According to DFT-r2SCAN, Al₃MnSc₃Si₂ (P-62m) has a shear modulus μ of 77.1 GPa, a Young's modulus E of 185 GPa, a Poisson ratio (ν) of 0.20, a ρ of 3.54 g/cm^3, a bulk modulus B of 102 GPa and a universal anisotropy index (5G_V/GR + KV/KR − 6) of 0.33. According to DFT-r2SCAN, SrAsO₃ (P1) has a me* at 9° from [10−1] of 0.70 m_0, a me* at 18° from [101] of 1.3 m_0 and an electron effective mass m* along a direction tilted 14° from the reciprocal axis b* of 1.7 m_0. According to r²SCAN+U, ZrMnRbF₇ (Cmcm) has a bulk elastic modulus of 67 GPa. According to DFT-r2SCAN, Ba2Au3In4Bi (P-4m2) has an Au–In nearest-neighbor distance of 2.73 angstrom, an In–Bi nearest-neighbor distance of 2.97 angstrom and a Ba–In nearest-neighbor distance of 3.68 angstrom. At the r²SCAN+rVV10 shifted to the HSE06 gap level, CuGdPbSe₃ (Cmcm) shows a refractive index in the long-wavelength limit of 3.07, an electronic dielectric constant of 9.42, a refractive index at 589 nm of 3.55, a birefringence Δn at long wavelengths of 0.178, an optical birefringence at 589 nm of 0.346 and a photon energy at which the direct absorption coefficient reaches 1 μm⁻¹ of 2.18 eV. According to DFT-r2SCAN, Sn₄CuIrLa₂ (Amm2) has a mean atoms-in-molecules (AIM) charge on La of 1.52 e, a mean atoms-in-molecules (AIM) charge on Ir of -1.52 e, a mean atoms-in-molecules (AIM) charge on Cu of -0.51 e and a mean atoms-in-molecules (AIM) charge on Sn of -0.25 e. According to DFT-r2SCAN, IrRh₁₂Mn₃ (P4/mmm) has a N(EF) including spin-orbit coupling of 1.02 per eV per atom and an E_coh with spin-orbit coupling of 5.12 eV/atom. According to DFT-r2SCAN, CuY₄Se₂S (P2/m) (remark: metallic, and in good metals electrons carry most of the heat) has a K/G of 1.93, a speed of sound (longitudinal) of 4.88 km s⁻¹, a shear wave velocity of 2.71 km s⁻¹, a mean acoustic wave velocity of 3.01 km s⁻¹, a Debye characteristic temperature of 315 K and a κph,min of 0.70 W/mK. According to DFT-r2SCAN, Zn₂AgMn (Fm-3m) has a saturation magnetic polarisation Js of 0.77 T and a degree of spin polarisation at the Fermi energy of -25 %. According to DFT-HSE06, NbAg₃I₂F₆ (C2/m) has a computed bandgap of 3.3 eV. At the DFT-r2SCAN level, Ba₂GeO₂S₂ (P2₁/m) shows a second-order elastic constant C11 of 75.1 GPa, a second-order elastic constant C12 of 31.3 GPa, a second-order elastic constant C13 of 26.7 GPa, a second-order elastic constant C22 of 93.7 GPa, a second-order elastic constant C23 of 22.8 GPa and a second-order elastic constant C33 of 72.1 GPa. According to DFT-r2SCAN, Zr₃Sc₂CaN₆ (C2/m) has a Zr–N nearest-neighbor distance of 2.21 angstrom, a Sc–N nearest-neighbor distance of 2.28 angstrom and a Ca–N nearest-neighbor distance of 2.39 angstrom.